Calculated properties

- (001) Ni2Cu49Ge6 surface (Cm, no. 8): r2SCAN meta-GGA r2SCAN E_ads(H2O, molecular) -0.58 eV
- LaCu3Ga2Rh2O12 (Pn-3, no. 201): r2SCAN meta-GGA modulus of rigidity (G) 103 GPa, E-modulus 269 GPa
- ScMnCo (Imma, no. 74): r2SCAN meta-GGA largest site-resolved magnetic moment 3.16 μ_B, saturation magnetisation μ_0M_s 0.94 T, absolute DOS spin polarization at EF 26 %, energy by which FM order is favored over the best competing order 62 meV per magnetic atom
- calcium hafnate (R-3, no. 148): r2SCAN meta-GGA magnetic moment 0.0 μB/atom
- SrCa2SnTe4 (Cm, no. 8): r2SCAN meta-GGA modulus of rigidity (G) 21 GPa, E-modulus 53 GPa
- La2YThN4 (Imma): r2SCAN meta-GGA D_calc 7.88 g/cm3, decomposition energy ΔEd (compound minus competing phases) 25 meV atom⁻¹, energy of cohesion 6.35 eV atom⁻¹, N(EF) 0.19 per eV per atom
- ordered RbLiSe0.5S0.5 (P4mm, no. 99): r2SCAN+rVV10 theoretical smallest valence-to-conduction band separation at the same k-point 3.23 eV, bandgap calculated with spin–orbit coupling (SOC) 3.07 eV
- Li2Ni31O32 (R-3m, no. 166): r2SCAN meta-GGA modulus of rigidity (G) 94 GPa, E-modulus 245 GPa
- Zn4CrON4 (I-4): r2SCAN+rVV10 formation energy from the elements -0.6 eV atom⁻¹
- Sc2Zr2Al4C7 (P-3m1): r2SCAN meta-GGA mean atomic volume 12 Å³ per atom
- Bi2MgTe4 (C2/m, no. 12): r2SCAN+rVV10 mean atomic volume 34 Å³ per atom
- Nb4CoGa (Cmmm, no. 65): r2SCAN meta-GGA bulk modulus B0 177 GPa